First-principles data

4H-SiC (P63mc, hexagonal), pair made of boron incorporated on the carbon sublattice and gallium incorporated on the silicon sublattice (B_C–Ga_Si), 4H polytype, charge -1, spin 1/2, on the hexagonal site of Si and the quasi-cubic site of C, about Cs symmetry, nucleus: C with 4 Si at 1.87 to 1.90 Å, 2.99 Å from the atom with the most spin, mean of 2 alike / DD-PBE0 on HSE06 geometries / carbon-13 contact hyperfine coupling 14.3 MHz / ¹³C anisotropic hyperfine parameter b (A∥ = a + 2b) 5.60 MHz / Voronoi spin population of the atom 0.051 electrons
C (Fd-3m, cubic), pair made of silicon at a substitutional site and a lattice vacancy (Si_C–Va_C), charge +1, spin 1/2, about C2h symmetry, nucleus: C with 4 C at 1.53 to 1.54 Å, 2.46 Å from the atom with the most spin, mean of 4 alike / r2SCAN on HSE06 geometries (remark: in a test radical the isotropic part was over 25% off the all-electron value) / carbon-13 contact hyperfine coupling 8.01 MHz / ¹³C anisotropic hyperfine parameter b (A∥ = a + 2b) 2.85 MHz